Cd2Zn2SeTe3 (P-4m2) by DFT (LDA) -> E_f -0.4 eV per atom
Cs2Au2ZnHgTe4 (C222) by PET-OMAD-S (machine-learned potential) -> transverse wave speed cT in a polycrystalline solid 0.801 km s⁻¹, Debye temperature from elastic constants 82.32 K